- bare TiN(100), reaction Hf(OiPr)4 → C12H27HfO4* + H* (by C-H scission, with the H going to the surface's N; Hf(OiPr)4 = tetraisopropoxohafnium), 1.78 nm² cell: rev-vdW-DF2//r2SCAN+rVV10 (remark: r2SCAN+rVV10 missed its lab check on barriers) activation barrier (from the adsorbed state) 1.29 eV, transition-state energy (relative to the separated reactants) -2.11 eV
- iridium (Fm-3m), Hf_Ir at the (111) intrinsic stacking fault: DFT-r2SCAN (remark: this method missed its lab check) change in the fault energy per 1% of sites (estimated for a dilute random solution) -29.0 mJ/m²
- solution-phase reaction NH2OH + GeH2(GeH3)2 → GeH(GeH3)2(ONH2) + H2 (solvent: water), 1 M in pure H2O, no dissociation, no explicit solvent waters: PBE0-D3(BJ)/SMD//B3LYP-D4 (remark: checked against only a few measurements) Gibbs energy of reaction at 25 °C 16.1 kJ/mol
- otherwise H-covered Si(110), reaction SiH3* → SiH* + H2(g) (elimination from an adsorbed fragment; the group's H leaves with one of its own H atoms) at two bonded surface atoms (Si-SiH3 and Si-H), 1.25 nm² cell: RPBE//r2SCAN+rVV10 (remark: not checked against measurements) reaction energy (to the separated products) 1.84 eV, reaction energy (to the adsorbed products, before desorption) 1.88 eV, desorption energy of the gaseous product -0.04 eV
- ZnO:Hf (P6₃mc) with [Hf] = 5.9×10²⁰ cm⁻³ (1.39% of Zn sites), periodic charge-neutral doping, pristine r2SCAN lattice constants, SOC not included: LAK on r2SCAN geometries (remark: the same calculation in HSE06 missed its lab check) calculated change in the band gap (undoped host with as many electrons in jellium) -0.009 eV, rise of the absorption edge (undoped host with as many electrons in jellium) 1.314 eV, optical effective mass (undoped host with as many electrons in jellium) 0.469 m_e, unscreened plasma energy (undoped host with as many electrons in jellium) 1.86 eV
- gas-phase bond fission of MoF2Cl3 yielding MoF2Cl2 + Cl: PBE0-D3(BJ)//ωB97X-D3(BJ) (remark: not checked against measurements) bond dissociation energy at 0 K 2.29 eV
- the gas-phase reaction Mg(iBu)Cl → MgCl + iBu: a collision-limit estimate on CCSD(T)//PBE0-D3(BJ) (remark: not checked against measurements) log10 of an upper bound on the high-pressure rate constant in s⁻¹ (200 °C) -9.3, log10 of an upper bound on the high-pressure rate constant in s⁻¹ (300 °C) -4.4, log10 of an upper bound on the high-pressure rate constant in s⁻¹ (400 °C) -0.9
- reaction Ni(iPr-amd)2(g) + 2 SiH4(g) → NiSi2(s) + 2 CH3CH(CH3)NC(CH3)NC(CH3)CH3(g) + 5 H2(g), iPr-amd: N,N'-diisopropylacetamidinate: r2SCAN+rVV10//rev-vdW-DF2 (remark: this method missed its lab check, putting depositions too far uphill) electronic reaction energy -0.38 eV, reaction free energy with each gas at 1 bar (200 °C) -3.44 eV, reaction free energy with each gas at 1 bar (300 °C) -3.98 eV, reaction free energy with each gas at 1 bar (400 °C) -4.54 eV
- Sn-segregated Cu(111)/wz-AlN(0001) coincidence interface, Al-terminated, 1 solute per 0.72 nm², 13:9 surface unit cell match, twist angle 13.9°, AlN strain -2.2% and -2.2%: DFT-r2SCAN (remark: this method missed its lab check; an idealized interface, with no sites tried inside the AlN; the conductor would break within itself first) Rice-Wang change in the work of separation per solute atom (negative if embrittling) (solute on the Cu fracture surface) -1.11 eV, change in the work of separation per area (solute on the Cu fracture surface) -0.25 J/m²
- reaction C2H6* → C2H5* + H* on Ru/Si-terminated CsCl-type RuSi(110): optB88-vdW//rev-vdW-DF2 (remark: the same calculation in rev-vdW-DF2 missed its lab check) activation barrier from the adsorbed reactant 1.10 eV, energy of the transition state relative to the gas-phase reactant 0.80 eV
- AlN(10-10), with one NH2 on each top Al and one H on each top N, after adsorbing 6.5 HF per nm², 0.93 nm² cell: r2SCAN+rVV10 mean Bader charge (added H bonded to 1 N) 0.39 e, mean H-N bond length (added H bonded to 1 N) 1.014 Å
- an isolated pair of neutral Mg and In atoms, lowest electronic state found, relative to the separate atoms: scalar-relativistic Hartree-Fock (remark: not checked against measurements) interaction energy (0.5 Å apart) 1130.6 eV, interaction energy (0.6 Å apart) 648.8 eV, interaction energy (0.7 Å apart) 400.3 eV, interaction energy (0.8 Å apart) 260.1 eV, interaction energy (0.9 Å apart) 166.9 eV, interaction energy (1 Å apart) 105.4 eV
- amorphous In-Ga-Zn oxide (In:Ga:Zn = 3:1:1), In atom (with a share of the trapped electrons; neighbours O at 2.17, 2.17, 2.18 and 2.40 Å; nearest metal Zn at 2.75 Å; 1.66 Å from the defect) at an O vacancy (charge 0; the missing O was bonded to 2 In and 2 Zn; nearest metals In at 1.7 Å, Zn at 2.1 Å, In at 2.2 Å, Zn at 2.6 Å and Ga at 3.2 Å): DFT-r2SCAN (remark: not checked against measurements; a learned potential made the glass; with the core hole its sign may differ) initial-state In 1s binding-energy shift (relative to its element's mean in the defect-free film) 0.46 eV, initial-state In 1s binding-energy shift (relative to the same atom without the defect) 0.63 eV
- rutile tin(IV) oxide, silicon atom occupying a tin lattice site, uncharged: DFT-HSE06 on-site force constant of Si (softest direction) 13.3 eV/Å², on-site force constant of Si (intermediate direction) 18.9 eV/Å², on-site force constant of Si (stiffest direction) 24.8 eV/Å²
- gaseous SiFCl3⁻, doublet, anion of: trichlorofluorosilane: ωB97X-D3(BJ) Si-F distance 1.622 Å, shortest Si-Cl distance (center to ligand) 2.114 Å, longest Si-Cl distance (center to ligand) 2.250 Å, smallest Cl-Si-Cl angle 99 degrees, largest Cl-Si-Cl angle 158 degrees, smallest Cl-Si-F angle 94 degrees
- Mo(CO)6(a) → Mo(CO)5(a) + CO(a) on the molybdenum (321) surface: optB88-vdW//rev-vdW-DF2 (remark: this method puts whole depositions too far uphill) reaction energy (each species adsorbed separately) -0.99 eV